Crystal	Symmetry	Case	Method	Remark	Result	observed
SrAg5	F-43m	-	r²SCAN	-	volumetric mass density 8.319 g/cm³; average nearest-neighbour interatomic distance 2.957 angstrom; lattice parameter a 7.940 angstrom; average of the 16 shortest interatomic distances from the Sr site 3.330 angstrom	SrAg5 (hexagonal, P6/mmm): density = 8.16 g/cm³
monoclinic AlI4Y	No. 12	-	r2SCAN+rVV10	-	volumetric mass density 4.308 g/cm³; average nearest-neighbour interatomic distance 3.042 angstrom; lattice parameter a 15.51 angstrom; unit cell dimension b 4.398 angstrom; length of lattice vector c 8.088 angstrom; β angle of the conventional unit cell 119.4 degrees	-
monoclinic Bi3In6Pt	No. 8	-	r²SCAN	-	volumetric mass density 8.711 g/cm³; average nearest-neighbour interatomic distance 2.855 angstrom; average distance from Bi to its 7 nearest neighbors 3.256 angstrom; average distance from Pt to its 7 nearest neighbors 2.731 angstrom	-
Mo2S3Se	Pm	-	r2SCAN+rVV10	-	volumetric mass density 5.316 g/cm³; average nearest-neighbour interatomic distance 2.426 angstrom; lattice parameter a 5.807 angstrom; unit cell dimension b 3.210 angstrom; length of lattice vector c 6.151 angstrom; β angle of the conventional unit cell 90.55 degrees	-
cubic strontium silicofluoride (SrSiF6)	No. 225	-	r²SCAN	-	volumetric mass density 2.769 g/cm³; average nearest-neighbour interatomic distance 1.781 angstrom; lattice parameter a 8.198 angstrom; average of the 6 shortest interatomic distances from the Sr site 2.407 angstrom	-
monoclinic Br3IInKRb2	No. 6	-	HSE06	-	volumetric mass density 3.420 g/cm³; average nearest-neighbour interatomic distance 3.395 angstrom; lattice parameter a 8.509 angstrom; unit cell dimension b 4.905 angstrom; length of lattice vector c 8.530 angstrom; β angle of the conventional unit cell 109.4 degrees	-
ScInS2	R-3m	-	HSE06	-	volumetric mass density 4.082 g/cm³; average nearest-neighbour interatomic distance 2.737 angstrom; lattice parameter a 3.755 angstrom; length of lattice vector c 22.38 angstrom; minimum distance from In to any other atom 3.163 angstrom	-
tetragonal Au3Zr	No. 139	-	r²SCAN	-	volumetric mass density 15.45 g/cm³; average nearest-neighbour interatomic distance 2.906 angstrom; lattice parameter a 4.383 angstrom; length of lattice vector c 7.636 angstrom; average of the 12 shortest interatomic distances from the Zr site 2.970 angstrom	-
CuO	P42/mmc	-	r²SCAN	-	volumetric mass density 6.125 g/cm³; average nearest-neighbour interatomic distance 1.936 angstrom; lattice parameter a 2.897 angstrom; length of lattice vector c 5.139 angstrom; average of the 4 shortest interatomic distances from the Cu site 1.936 angstrom	CuO (C2/c): density = 6.49 g/cm³
tetragonal CaF2MgS	No. 99	-	r²SCAN	-	volumetric mass density 2.778 g/cm³; average nearest-neighbour interatomic distance 2.171 angstrom; lattice parameter a 3.790 angstrom; length of lattice vector c 5.593 angstrom; average of the 8 shortest interatomic distances from the Ca site 2.679 angstrom	-
cubic Fe2MnSi	No. 225	(110)-plane biaxial strain: -0.8%	PBEsol	-	volumetric mass density 7.769 g/cm³; average nearest-neighbour interatomic distance 2.370 angstrom; minimum first-shell distance around Mn 2.373 angstrom; largest Mn–ligand distance in the first coordination shell 2.391 angstrom; out-of-plane strain normal to (110) 0.601 %	-
monoclinic BaS2Sn	No. 11	-	PBEsol	-	volumetric mass density 4.705 g/cm³; average nearest-neighbour interatomic distance 2.839 angstrom; lattice parameter a 4.485 angstrom; unit cell dimension b 4.278 angstrom; length of lattice vector c 11.86 angstrom; β angle of the conventional unit cell 96.45 degrees	BaS2Sn (monoclinic, P21/c): density = 4.6298 g/cm³ (X-ray density)
tetragonal As2Bi2Pd4Zr3	No. 121	-	r²SCAN	-	volumetric mass density 8.601 g/cm³; average nearest-neighbour interatomic distance 2.661 angstrom; lattice parameter a 6.427 angstrom; length of lattice vector c 11.85 angstrom; average distance from As to its 4 nearest neighbors 2.685 angstrom; average distance from Bi to its 4 nearest neighbors 2.753 angstrom	-
tetragonal HfPd5Zn	No. 123	-	r²SCAN	-	volumetric mass density 11.47 g/cm³; average nearest-neighbour interatomic distance 2.605 angstrom; lattice parameter a 4.033 angstrom; length of lattice vector c 6.905 angstrom; average of the 12 shortest interatomic distances from the Hf site 2.807 angstrom	-
orthorhombic RuTa2Ti	No. 71	-	r²SCAN	-	volumetric mass density 12.98 g/cm³; average nearest-neighbour interatomic distance 2.733 angstrom; lattice parameter a 3.174 angstrom; unit cell dimension b 4.444 angstrom; length of lattice vector c 9.266 angstrom; average of the 14 shortest interatomic distances from the Ta site 2.955 angstrom	-
tetragonal NiPtSi4	No. 123	-	r²SCAN	-	volumetric mass density 6.977 g/cm³; average nearest-neighbour interatomic distance 2.381 angstrom; average distance from Ni to its 8 nearest neighbors 2.361 angstrom; average distance from Pt to its 8 nearest neighbors 2.479 angstrom	-
orthorhombic Co2FeGe4MnSc2	No. 21	-	r²SCAN	not the ground state	volumetric mass density 6.548 g/cm³; average nearest-neighbour interatomic distance 2.504 angstrom; lattice parameter a 5.390 angstrom; unit cell dimension b 10.63 angstrom; length of lattice vector c 5.389 angstrom; average distance from Fe to its 4 nearest neighbors 2.390 angstrom	-
triclinic H4K4S3Te	No. 1	-	PBEsol	-	volumetric mass density 2.376 g/cm³; average nearest-neighbour interatomic distance 1.929 angstrom; lattice parameter a 5.339 angstrom; unit cell dimension b 7.393 angstrom; length of lattice vector c 7.558 angstrom; average distance from Te to the nearest atom 2.491 angstrom	-
Mg2GeO4	P-3m1	-	r²SCAN	-	volumetric mass density 4.001 g/cm³; average nearest-neighbour interatomic distance 1.848 angstrom; lattice parameter a 5.994 angstrom; length of lattice vector c 4.941 angstrom; average of the 4 shortest interatomic distances from the Ge site 1.767 angstrom	Mg2GeO4 (olivine, Pnma): density = 4.029 g/cm³ (single crystal, 298 K)
AgCuN2	C2/m	-	PBEsol	-	volumetric mass density 7.453 g/cm³; average nearest-neighbour interatomic distance 1.949 angstrom; lattice parameter a 6.236 angstrom; unit cell dimension b 2.865 angstrom; length of lattice vector c 5.652 angstrom; β angle of the conventional unit cell 118.3 degrees	-
Nb2CSi	P63/mmc	-	r²SCAN	-	volumetric mass density 6.738 g/cm³; average nearest-neighbour interatomic distance 2.325 angstrom; lattice parameter a 3.230 angstrom; length of lattice vector c 12.33 angstrom; average of the 3 shortest interatomic distances from the Nb site 2.216 angstrom	-
C16 NiZr2	No. 140	-	r²SCAN	-	volumetric mass density 7.296 g/cm³; average nearest-neighbour interatomic distance 2.708 angstrom; lattice parameter a 6.471 angstrom; length of lattice vector c 5.242 angstrom; average of the 15 shortest interatomic distances from the Zr site 3.153 angstrom	density = 7.234 g/cm³ (single crystal, 293 K), a = 6.483, c = 5.267 Å (CuAl2 (C16) type, 298 K)
hexagonal MgSr5	No. 189	-	PBEsol	-	volumetric mass density 2.782 g/cm³; average nearest-neighbour interatomic distance 3.935 angstrom; lattice parameter a 6.981 angstrom; length of lattice vector c 6.538 angstrom; average of the 12 shortest interatomic distances from the Sr site 4.028 angstrom	-
monoclinic CsRb3Te4	No. 6	-	r²SCAN	-	volumetric mass density 4.461 g/cm³; average nearest-neighbour interatomic distance 3.259 angstrom; lattice parameter a 6.000 angstrom; unit cell dimension b 4.936 angstrom; length of lattice vector c 11.31 angstrom; β angle of the conventional unit cell 90.72 degrees	-